Calculated properties

Calculations on a Zn atom (bonded to 5 O; 3.62 Å from the defect) at interstitial H (charge +1; as a hydroxyl; nearest metals Ga at 2.4 Å, Ga at 2.5 Å, In at 2.5 Å, In at 2.6 Å and Zn at 3.3 Å) in amorphous InGaZnO4 with DFT (r2SCAN) (remark: such values missed their lab check; a learned potential made the glass) yield an electric quadrupole interaction constant C_Q(⁶⁷Zn) of -18.2 MHz and a quadrupole asymmetry parameter η of 0.52.